With r2SCAN+U, we obtain for MnVO4 (space group #74) a heat of formation of -2.20 eV/atom.
Calculations on hexagonal copper monosulfide with r2SCAN+rVV10 yield a crystallographic density D_x of 4.80 g/cm3, a decomposition energy (negative if stable) of 8 meV atom⁻¹, a cohesive energy E_c of 3.89 eV/atom and a D(E_F) of 0.27 per eV per atom. Experimentally, CuS (P63/mmc) has a density of 4.6 g/cm³ (288 to 298 K) and a cohesive energy of 670.2 kJ/mol (298.15 K, atomisation enthalpy at 298 K).
Calculations on Ti5Si2C3 (space group #166) with PBEsol+DMFT at 600 K with a fixed double counting, paramagnetic yield a DMFT bandgap E_g in the PM phase of 0.0 eV, a DMFT mass enhancement of 1.10, a DMFT Sommerfeld coefficient C_el/T per formula unit of 6.7 mJ/(mol K²), a highest DMFT-calculated instantaneous local moment along the quantization axis of 1.56 Bohr magnetons and a largest dynamically screened local magnetic moment along a single axis in the paramagnetic phase (DMFT) of 0.10 Bohr magnetons.
With HSE06, we obtain for TlGaSe2 (thallium gallium diselenide) (space group #140) a calculated bandgap energy of 1.03 eV. As measured, TlGaSe2 (monoclinic, C2/c) has a band gap of 1.95 eV (indirect).
With r2SCAN, we obtain for Si2Se (space group #63) a compression modulus of 29 GPa.
With r2SCAN, we obtain for Y3Ni4As4 (space group Immm) a crystallographic density D_x of 7.08 g/cm3, a decomposition energy (negative if stable) of 52 meV atom⁻¹, a cohesive energy E_c of 4.89 eV/atom and a D(E_F) of 0.42 per eV per atom.
With HSE06, we obtain for PtGeTe (space group #198) a calculated bandgap energy of 0.50 eV.
With r2SCAN, we obtain for Hf3C2O (space group C2/m) a G-modulus of 161 GPa and a Young's modulus of 391 GPa.
Calculations on NbCrGe (space group #189) with PBEsol+DMFT at 600 K with a fixed double counting, paramagnetic yield a DMFT bandgap E_g in the PM phase of 0.0 eV, a DMFT mass enhancement of 2.80, a DMFT Sommerfeld coefficient C_el/T per formula unit of 22.2 mJ/(mol K²), a highest DMFT-calculated instantaneous local moment along the quantization axis of 2.60 Bohr magnetons and a largest dynamically screened local magnetic moment along a single axis in the paramagnetic phase (DMFT) of 1.60 Bohr magnetons.
With r2SCAN, we obtain for Sc2WO6 (space group #136) a heat of formation of -3.20 eV/atom.
Calculations on a (31-2)-oriented HfZr4C4 surface (space group #12) with r2SCAN yield an E_surf of 1.82 J/m².
With r2SCAN+rVV10, we obtain for Hf2ZrN4 (space group Cmcm) a crystallographic density D_x of 10.05 g/cm3, a decomposition energy (negative if stable) of -9 meV atom⁻¹ and a cohesive energy E_c of 7.44 eV/atom.
With r2SCAN, we obtain for HfCoSi3 (space group Cmmm) a total magnetic moment per atom of 0.00 μB per atom.
Calculations on NaYO2 (sodium yttrium oxide) (space group #15) with r2SCAN yield a calculated bandgap energy of 5.07 eV.
Calculations on tsumgallite (gallium oxyhydroxide) with HSE06 yield a calculated bandgap energy of 5.46 eV. In experiments on GaO(OH) (α, orthorhombic, Pnma), the optical gap is 5.27 eV (direct allowed, sol-gel film on quartz annealed at 300 C, UV-VIS absorption).
With r2SCAN+rVV10, we obtain for Bi14O20(SO4) (space group #8) a total magnetic moment per atom of 0.00 μB per atom.
With r2SCAN, we obtain for the (11-1) surface of K3SiTe3 (space group C2/m) an E_surf of 0.27 J/m².
Calculations on Ba2GaGeN (space group #11) with r2SCAN yield a total magnetic moment per atom of 0.00 μB per atom.
With PBEsol, we obtain for a (10-13)-oriented Ti3NbAl2 surface (space group #164) an E_vac − E_F of 4.06 eV.
Calculations on Sr4Ge3O10 (space group #64) with r2SCANh yield a volume of 12.7 Å3/atom.
Calculations on ScCl3 (scandium chloride) (space group #12) with diffusion Monte Carlo on cohesion (with LDA's fixed nodes, against r2SCAN+rVV10) yield a DMC correction to the cohesive energy of -0.12 eV/atom.
Calculations on MoMnB3 (space group #63) with r2SCAN yield a heat of formation of -0.35 eV/atom.
Calculations on a (001)-oriented V3N2 surface (space group #31) with r2SCAN yield an E_surf of 2.53 J/m².
Calculations on the (101) surface of BaPt2As2 (space group P4/nmm) with r2SCAN yield an E_vac − E_F of 4.36 eV.